Computed values

r²SCAN gives hexagonal Mg₂₇ThB₅₆ [P6/m, hexagonal] a formation energy of -0.2 eV/atom.
r²SCAN predicts that cubic Be₃₁MoC₁₆ [I4̄3m, cubic] has a net magnetic moment of 0.0 μB/atom.
PET-MAD, on structures that it relaxed and DFT didn't predicts that a (101)-oriented surface of monoclinic V₂AsSe [P2₁/m, monoclinic] (remark: on (101), C next to As and V, O to V) has a barrier to splitting gaseous CO by a learned potential, which relaxed the structures of 0.09 eV, a barrier to splitting adsorbed CO by a learned potential, which relaxed the structures of 2.15 eV, a transition-state energy for splitting CO by a learned potential, which relaxed the structures of 0.09 eV and an energy of CO's fragments side by side by a learned potential, which relaxed the structures of -2.74 eV.
r2SCAN+U+rVV10 predicts that monoclinic TiCu₂Si₄O₁₂ [C2/m, monoclinic] has a computed band gap of 2.3 eV.
r²SCAN predicts that a (010)-oriented surface of orthorhombic Ga₄ZnBe₃As₄Te₄ [P222₁, orthorhombic] has a surface energy of 0.7 J/m2.
r²SCAN predicts that the (211) surface of NiSi3P4 [I-42m] (no spin) (remark: may be polar) has a surface energy of 1.0 J/m2.
r²SCAN gives monoclinic Pt₄Ir₄Rb₄Ge₃SiAs₄ [C2, monoclinic] a volume of 23 Å³/atom.
HSE predicts that orthorhombic AgBaNaSiO₄ [P2₁2₁2₁, orthorhombic] has a computed band gap of 3.8 eV.